t-hafnium oxide, point defect Mg_Hf by HSE06 → highest stable charge state 2 e, minimum stable charge q_min -2 e